Simulation summary

We ran r2SCAN with spin–orbit coupling on free holes in ordered SiSe1.5S0.5 in Cm and found that its absolute Seebeck coefficient S(T = 600 K) at doping level N = 1e+18 cm⁻³ is 705 μV/K, its absolute Seebeck coefficient S(T = 600 K) at doping level N = 1e+19 cm⁻³ is 507 μV/K, its absolute Seebeck coefficient S(T = 600 K) at doping level N = 1e+20 cm⁻³ is 310 μV/K and its absolute Seebeck coefficient S(T = 600 K) at doping level N = 1e+21 cm⁻³ is 124 μV/K.
We ran HSE06 with spin–orbit coupling on free holes in InHg2AgS4 in Cm and found that its absolute Seebeck coefficient S(T = 600 K) at doping level N = 1e+18 cm⁻³ is 604 μV/K, its absolute Seebeck coefficient S(T = 600 K) at doping level N = 1e+19 cm⁻³ is 412 μV/K, its absolute Seebeck coefficient S(T = 600 K) at doping level N = 1e+20 cm⁻³ is 227 μV/K and its absolute Seebeck coefficient S(T = 600 K) at doping level N = 1e+21 cm⁻³ is 91 μV/K.
We ran HSE06 with spin–orbit coupling on electrons in CaAl12Si4O27 in P-3 and found that its absolute Seebeck coefficient S(T = 600 K) at doping level N = 1e+18 cm⁻³ is -477 μV/K, its absolute Seebeck coefficient S(T = 600 K) at doping level N = 1e+19 cm⁻³ is -283 μV/K and its absolute Seebeck coefficient S(T = 600 K) at doping level N = 1e+20 cm⁻³ is -117 μV/K.
We ran r2SCAN with spin–orbit coupling on mobile electrons in LiH4IO6·H2O in P-1 and found that its absolute Seebeck coefficient S(T = 600 K) at doping level N = 1e+18 cm⁻³ is -558 μV/K, its absolute Seebeck coefficient S(T = 600 K) at doping level N = 1e+19 cm⁻³ is -361 μV/K, its absolute Seebeck coefficient S(T = 600 K) at doping level N = 1e+20 cm⁻³ is -176 μV/K and its absolute Seebeck coefficient S(T = 600 K) at doping level N = 1e+21 cm⁻³ is -45 μV/K.
When holes in BaAgSeF in P4/nmm is calculated with r2SCAN with spin–orbit coupling, the absolute Seebeck coefficient S(T = 600 K) at doping level N = 1e+18 cm⁻³ is 629 μV/K, the absolute Seebeck coefficient S(T = 600 K) at doping level N = 1e+19 cm⁻³ is 431 μV/K, the absolute Seebeck coefficient S(T = 600 K) at doping level N = 1e+20 cm⁻³ is 241 μV/K and the absolute Seebeck coefficient S(T = 600 K) at doping level N = 1e+21 cm⁻³ is 94 μV/K.
When mobile electrons in TaRhSr2O6 in I4/m is calculated with HSE06 with spin–orbit coupling, the absolute Seebeck coefficient S(T = 600 K) at doping level N = 1e+18 cm⁻³ is -623 μV/K, the absolute Seebeck coefficient S(T = 600 K) at doping level N = 1e+19 cm⁻³ is -424 μV/K, the absolute Seebeck coefficient S(T = 600 K) at doping level N = 1e+20 cm⁻³ is -230 μV/K and the absolute Seebeck coefficient S(T = 600 K) at doping level N = 1e+21 cm⁻³ is -89 μV/K.
When free holes in YBiP2O8 in I-4m2 is calculated with r2SCAN with spin–orbit coupling, the absolute Seebeck coefficient S(T = 600 K) at doping level N = 1e+18 cm⁻³ is 685 μV/K, the absolute Seebeck coefficient S(T = 600 K) at doping level N = 1e+19 cm⁻³ is 487 μV/K, the absolute Seebeck coefficient S(T = 600 K) at doping level N = 1e+20 cm⁻³ is 291 μV/K and the absolute Seebeck coefficient S(T = 600 K) at doping level N = 1e+21 cm⁻³ is 108 μV/K.
We ran r2SCAN with spin–orbit coupling on mobile electrons in V4Ag2SrO12 in P4/nbm (remark: The electrons are so heavy that they may hop rather than move in bands, which the calculation assumes) and found that its absolute Seebeck coefficient S(T = 600 K) at doping level N = 1e+18 cm⁻³ is -810 μV/K, its absolute Seebeck coefficient S(T = 600 K) at doping level N = 1e+19 cm⁻³ is -611 μV/K, its absolute Seebeck coefficient S(T = 600 K) at doping level N = 1e+20 cm⁻³ is -413 μV/K and its absolute Seebeck coefficient S(T = 600 K) at doping level N = 1e+21 cm⁻³ is -214 μV/K.
We ran r2SCAN with spin–orbit coupling on free holes in SnHgAg2Se2S2 in C2 (remark: The undoped crystal's own electrons and holes change the coefficient by 10 μV/K or more up to 10¹⁸ per cm³ at 300 K, up to 10¹⁹ at 600 K and up to 10²⁰ at 900 K, and the second set's often at heavier doping and lower temperature too. Those values, of which some even have their sign reversed, hang on the gap, and on giving electrons and holes the same relaxation time. r2SCAN usually makes a gap too narrow. HSE06 gives these bands a gap of 0.74 eV) and found that its absolute Seebeck coefficient S(T = 600 K) at doping level N = 1e+18 cm⁻³ is -104 μV/K, its absolute Seebeck coefficient S(T = 600 K) at doping level N = 1e+19 cm⁻³ is 258 μV/K, its absolute Seebeck coefficient S(T = 600 K) at doping level N = 1e+20 cm⁻³ is 287 μV/K and its absolute Seebeck coefficient S(T = 600 K) at doping level N = 1e+21 cm⁻³ is 131 μV/K.
When free holes in Al3Mo in C2/m is calculated with r2SCAN with spin–orbit coupling (remark: The undoped crystal's own electrons and holes change the coefficient by 10 μV/K or more up to 10²⁰ per cm³ at 300 K, up to 10²¹ at 600 K and up to 10²¹ at 900 K, and the second set's often at heavier doping and lower temperature too. Those values, of which some even have their sign reversed, hang on the overlap, and on giving electrons and holes the same relaxation time. HSE06 gives these bands a gap of 0.09 eV), the absolute Seebeck coefficient S(T = 600 K) at doping level N = 1e+18 cm⁻³ is -46 μV/K, the absolute Seebeck coefficient S(T = 600 K) at doping level N = 1e+19 cm⁻³ is -41 μV/K, the absolute Seebeck coefficient S(T = 600 K) at doping level N = 1e+20 cm⁻³ is 15 μV/K and the absolute Seebeck coefficient S(T = 600 K) at doping level N = 1e+21 cm⁻³ is 69 μV/K.
When holes in BaPt4As6 in C2/c is calculated with r2SCAN with spin–orbit coupling (remark: The undoped crystal's own electrons and holes change the coefficient by 10 μV/K or more up to 10¹⁸ per cm³ at 600 K and up to 10¹⁹ at 900 K, and the second set's often at heavier doping and lower temperature too. Those values, of which some even have their sign reversed, hang on the gap, and on giving electrons and holes the same relaxation time. r2SCAN usually makes a gap too narrow. HSE06 gives these bands a gap of 0.64 eV), the absolute Seebeck coefficient S(T = 600 K) at doping level N = 1e+18 cm⁻³ is 259 μV/K, the absolute Seebeck coefficient S(T = 600 K) at doping level N = 1e+19 cm⁻³ is 400 μV/K, the absolute Seebeck coefficient S(T = 600 K) at doping level N = 1e+20 cm⁻³ is 225 μV/K and the absolute Seebeck coefficient S(T = 600 K) at doping level N = 1e+21 cm⁻³ is 75 μV/K.
When holes in CuIn3P2S2 in P-4m2 is calculated with HSE06 with spin–orbit coupling, the absolute Seebeck coefficient S(T = 600 K) at doping level N = 1e+18 cm⁻³ is 680 μV/K, the absolute Seebeck coefficient S(T = 600 K) at doping level N = 1e+19 cm⁻³ is 482 μV/K, the absolute Seebeck coefficient S(T = 600 K) at doping level N = 1e+20 cm⁻³ is 288 μV/K and the absolute Seebeck coefficient S(T = 600 K) at doping level N = 1e+21 cm⁻³ is 105 μV/K.
When holes in Al2SnO(BO3)2 in R32 is calculated with HSE06 with spin–orbit coupling (remark: The holes are so heavy that they may hop rather than move in bands, which the calculation assumes), the absolute Seebeck coefficient S(T = 600 K) at doping level N = 1e+18 cm⁻³ is 827 μV/K, the absolute Seebeck coefficient S(T = 600 K) at doping level N = 1e+19 cm⁻³ is 628 μV/K, the absolute Seebeck coefficient S(T = 600 K) at doping level N = 1e+20 cm⁻³ is 430 μV/K and the absolute Seebeck coefficient S(T = 600 K) at doping level N = 1e+21 cm⁻³ is 228 μV/K.
When mobile electrons in AuAsO4 in C2/c is calculated with r2SCAN with spin–orbit coupling, the absolute Seebeck coefficient S(T = 600 K) at doping level N = 1e+18 cm⁻³ is -805 μV/K, the absolute Seebeck coefficient S(T = 600 K) at doping level N = 1e+19 cm⁻³ is -607 μV/K, the absolute Seebeck coefficient S(T = 600 K) at doping level N = 1e+20 cm⁻³ is -409 μV/K and the absolute Seebeck coefficient S(T = 600 K) at doping level N = 1e+21 cm⁻³ is -216 μV/K.
We ran HSE06 with spin–orbit coupling on mobile electrons in PtFeZr2Sb2 in I-42d and found that its absolute Seebeck coefficient S(T = 600 K) at doping level N = 1e+18 cm⁻³ is -745 μV/K, its absolute Seebeck coefficient S(T = 600 K) at doping level N = 1e+19 cm⁻³ is -547 μV/K, its absolute Seebeck coefficient S(T = 600 K) at doping level N = 1e+20 cm⁻³ is -351 μV/K and its absolute Seebeck coefficient S(T = 600 K) at doping level N = 1e+21 cm⁻³ is -172 μV/K.
When free holes in SrC2O2N2 in R3c is calculated with HSE06 with spin–orbit coupling, the absolute Seebeck coefficient S(T = 600 K) at doping level N = 1e+18 cm⁻³ is 790 μV/K, the absolute Seebeck coefficient S(T = 600 K) at doping level N = 1e+19 cm⁻³ is 591 μV/K, the absolute Seebeck coefficient S(T = 600 K) at doping level N = 1e+20 cm⁻³ is 392 μV/K and the absolute Seebeck coefficient S(T = 600 K) at doping level N = 1e+21 cm⁻³ is 186 μV/K.
We ran r2SCAN with spin–orbit coupling on free holes in Pt2ZrMgSb2 in I-42d (remark: The undoped crystal's own electrons and holes change the coefficient by 10 μV/K or more up to 10¹⁹ per cm³ at 600 K and up to 10¹⁹ at 900 K, and the second set's often at heavier doping and lower temperature too. Those values hang on the gap, and on giving electrons and holes the same relaxation time. HSE06 gives these bands a gap of 0.46 eV) and found that its absolute Seebeck coefficient S(T = 600 K) at doping level N = 1e+18 cm⁻³ is 133 μV/K, its absolute Seebeck coefficient S(T = 600 K) at doping level N = 1e+19 cm⁻³ is 278 μV/K, its absolute Seebeck coefficient S(T = 600 K) at doping level N = 1e+20 cm⁻³ is 152 μV/K and its absolute Seebeck coefficient S(T = 600 K) at doping level N = 1e+21 cm⁻³ is 59 μV/K.
When free holes in half-Heusler RhHfSb in F-43m is calculated with r2SCAN with spin–orbit coupling (remark: The undoped crystal's own electrons and holes change the coefficient by 10 μV/K or more up to 10¹⁸ per cm³ at 900 K, and the second set's often at heavier doping and lower temperature too. Those values hang on the gap, and on giving electrons and holes the same relaxation time. HSE06 gives these bands a gap of 1.44 eV), the absolute Seebeck coefficient S(T = 600 K) at doping level N = 1e+18 cm⁻³ is 642 μV/K, the absolute Seebeck coefficient S(T = 600 K) at doping level N = 1e+19 cm⁻³ is 444 μV/K, the absolute Seebeck coefficient S(T = 600 K) at doping level N = 1e+20 cm⁻³ is 252 μV/K and the absolute Seebeck coefficient S(T = 600 K) at doping level N = 1e+21 cm⁻³ is 92 μV/K.
We ran HSE06 with spin–orbit coupling on mobile electrons in scheelite-type MoBaO4 in I4_1/a and found that its absolute Seebeck coefficient S(T = 600 K) at doping level N = 1e+18 cm⁻³ is -793 μV/K, its absolute Seebeck coefficient S(T = 600 K) at doping level N = 1e+19 cm⁻³ is -595 μV/K, its absolute Seebeck coefficient S(T = 600 K) at doping level N = 1e+20 cm⁻³ is -398 μV/K and its absolute Seebeck coefficient S(T = 600 K) at doping level N = 1e+21 cm⁻³ is -207 μV/K.
We ran HSE06 with spin–orbit coupling on mobile electrons in CuBiSrSe3 in P2_1/m and found that its absolute Seebeck coefficient S(T = 600 K) at doping level N = 1e+18 cm⁻³ is -537 μV/K, its absolute Seebeck coefficient S(T = 600 K) at doping level N = 1e+19 cm⁻³ is -339 μV/K, its absolute Seebeck coefficient S(T = 600 K) at doping level N = 1e+20 cm⁻³ is -145 μV/K and its absolute Seebeck coefficient S(T = 600 K) at doping level N = 1e+21 cm⁻³ is -30 μV/K.
We ran HSE06 with spin–orbit coupling on mobile electrons in GaBiO3 in R3c and found that its absolute Seebeck coefficient S(T = 600 K) at doping level N = 1e+18 cm⁻³ is -627 μV/K, its absolute Seebeck coefficient S(T = 600 K) at doping level N = 1e+19 cm⁻³ is -429 μV/K, its absolute Seebeck coefficient S(T = 600 K) at doping level N = 1e+20 cm⁻³ is -236 μV/K and its absolute Seebeck coefficient S(T = 600 K) at doping level N = 1e+21 cm⁻³ is -81 μV/K.
When free holes in La2O2Se in P-3m1 is calculated with r2SCAN with spin–orbit coupling, the absolute Seebeck coefficient S(T = 600 K) at doping level N = 1e+18 cm⁻³ is 623 μV/K, the absolute Seebeck coefficient S(T = 600 K) at doping level N = 1e+19 cm⁻³ is 426 μV/K, the absolute Seebeck coefficient S(T = 600 K) at doping level N = 1e+20 cm⁻³ is 236 μV/K and the absolute Seebeck coefficient S(T = 600 K) at doping level N = 1e+21 cm⁻³ is 93 μV/K.
When mobile electrons in AlAgP2Se6 in C2 is calculated with r2SCAN with spin–orbit coupling, the absolute Seebeck coefficient S(T = 600 K) at doping level N = 1e+18 cm⁻³ is -456 μV/K, the absolute Seebeck coefficient S(T = 600 K) at doping level N = 1e+19 cm⁻³ is -267 μV/K, the absolute Seebeck coefficient S(T = 600 K) at doping level N = 1e+20 cm⁻³ is -145 μV/K and the absolute Seebeck coefficient S(T = 600 K) at doping level N = 1e+21 cm⁻³ is -100 μV/K.
When mobile electrons in Ga2SrSe2S2 in Cccm is calculated with HSE06 with spin–orbit coupling, the absolute Seebeck coefficient S(T = 600 K) at doping level N = 1e+18 cm⁻³ is -504 μV/K, the absolute Seebeck coefficient S(T = 600 K) at doping level N = 1e+19 cm⁻³ is -312 μV/K, the absolute Seebeck coefficient S(T = 600 K) at doping level N = 1e+20 cm⁻³ is -158 μV/K and the absolute Seebeck coefficient S(T = 600 K) at doping level N = 1e+21 cm⁻³ is -60 μV/K.
When mobile electrons in CoTaGe in Pnma is calculated with HSE06 with spin–orbit coupling, the absolute Seebeck coefficient S(T = 600 K) at doping level N = 1e+18 cm⁻³ is 8 μV/K, the absolute Seebeck coefficient S(T = 600 K) at doping level N = 1e+19 cm⁻³ is 8 μV/K, the absolute Seebeck coefficient S(T = 600 K) at doping level N = 1e+20 cm⁻³ is 6 μV/K and the absolute Seebeck coefficient S(T = 600 K) at doping level N = 1e+21 cm⁻³ is -16 μV/K.
We ran r2SCAN with spin–orbit coupling on mobile electrons in YOF in Fddd and found that its absolute Seebeck coefficient S(T = 600 K) at doping level N = 1e+18 cm⁻³ is -512 μV/K, its absolute Seebeck coefficient S(T = 600 K) at doping level N = 1e+19 cm⁻³ is -316 μV/K and its absolute Seebeck coefficient S(T = 600 K) at doping level N = 1e+20 cm⁻³ is -138 μV/K.
We ran r2SCAN with spin–orbit coupling on mobile electrons in BaAsF7 in P-1 and found that its absolute Seebeck coefficient S(T = 600 K) at doping level N = 1e+18 cm⁻³ is -584 μV/K, its absolute Seebeck coefficient S(T = 600 K) at doping level N = 1e+19 cm⁻³ is -387 μV/K, its absolute Seebeck coefficient S(T = 600 K) at doping level N = 1e+20 cm⁻³ is -198 μV/K and its absolute Seebeck coefficient S(T = 600 K) at doping level N = 1e+21 cm⁻³ is -57 μV/K.
When free holes in SrB6 in Pm-3m is calculated with r2SCAN with spin–orbit coupling (remark: The undoped crystal's own electrons and holes change the coefficient by 10 μV/K or more up to 10¹⁹ per cm³ at 300 K, up to 10²⁰ at 600 K and up to 10²⁰ at 900 K, and the second set's often at heavier doping and lower temperature too. Those values hang on the gap, and on giving electrons and holes the same relaxation time. r2SCAN usually makes a gap too narrow. HSE06 gives these bands a gap of 0.41 eV), the absolute Seebeck coefficient S(T = 600 K) at doping level N = 1e+18 cm⁻³ is 13 μV/K, the absolute Seebeck coefficient S(T = 600 K) at doping level N = 1e+19 cm⁻³ is 37 μV/K, the absolute Seebeck coefficient S(T = 600 K) at doping level N = 1e+20 cm⁻³ is 148 μV/K and the absolute Seebeck coefficient S(T = 600 K) at doping level N = 1e+21 cm⁻³ is 74 μV/K.
We ran HSE06 with spin–orbit coupling on mobile electrons in AgC6F5 in Cmcm and found that its absolute Seebeck coefficient S(T = 600 K) at doping level N = 1e+18 cm⁻³ is -757 μV/K, its absolute Seebeck coefficient S(T = 600 K) at doping level N = 1e+19 cm⁻³ is -558 μV/K, its absolute Seebeck coefficient S(T = 600 K) at doping level N = 1e+20 cm⁻³ is -360 μV/K and its absolute Seebeck coefficient S(T = 600 K) at doping level N = 1e+21 cm⁻³ is -160 μV/K.
When mobile electrons in Mo2ScAgO8 in P-3m1 is calculated with HSE06 with spin–orbit coupling, the absolute Seebeck coefficient S(T = 600 K) at doping level N = 1e+18 cm⁻³ is -792 μV/K, the absolute Seebeck coefficient S(T = 600 K) at doping level N = 1e+19 cm⁻³ is -594 μV/K, the absolute Seebeck coefficient S(T = 600 K) at doping level N = 1e+20 cm⁻³ is -396 μV/K and the absolute Seebeck coefficient S(T = 600 K) at doping level N = 1e+21 cm⁻³ is -201 μV/K.
We ran r2SCAN with spin–orbit coupling on mobile electrons in La2SiO5 in P2_1/c (remark: The electrons are so heavy that they may hop rather than move in bands, which the calculation assumes) and found that its absolute Seebeck coefficient S(T = 600 K) at doping level N = 1e+18 cm⁻³ is -841 μV/K, its absolute Seebeck coefficient S(T = 600 K) at doping level N = 1e+19 cm⁻³ is -643 μV/K, its absolute Seebeck coefficient S(T = 600 K) at doping level N = 1e+20 cm⁻³ is -444 μV/K and its absolute Seebeck coefficient S(T = 600 K) at doping level N = 1e+21 cm⁻³ is -246 μV/K.
When mobile electrons in Ca4GeN4 in P2_1/c is calculated with r2SCAN with spin–orbit coupling, the absolute Seebeck coefficient S(T = 600 K) at doping level N = 1e+18 cm⁻³ is -467 μV/K, the absolute Seebeck coefficient S(T = 600 K) at doping level N = 1e+19 cm⁻³ is -273 μV/K and the absolute Seebeck coefficient S(T = 600 K) at doping level N = 1e+20 cm⁻³ is -109 μV/K.